{"compound": "bare W(110)", "system": "surface W atom (bonded to 10 W, and to 2 C of the adsorbate; level with the adsorbate-free surface's top heavy atom) beside reacted W(CO)6 (split into C5O5W (on W) and CO (on W)), coverage 0.88 per nm²", "method": "r²SCAN on r²SCAN+rVV10 geometries", "remark": "other products may be lower", "ground-state partial charge on W from Bader analysis [e]": 0.37, "final-state Bader charge of W, including the core-hole charge [e]": -0.23}